Computed values

Formula & Case & Functional & Remark & Ground-state Bader charge of Zr [e] & Final-state Bader charge of Zr, including the core-hole charge [e] \\
\hline
clean ($\bar{1}$11)-oriented monoclinic ZrO$_2$ surface & surface Zr atom (bonded to 6 O and 2 H, and to B of the adsorbate; 1.3 Å below the adsorbate-free surface's top heavy atom) beside reacted B2H6 (rearranged), adsorbed at a surface density of 0.75 × 10¹⁴ per cm² & r2SCAN on r2SCAN+rVV10 geometries & other products may be lower & 2.62 & 2.65 \\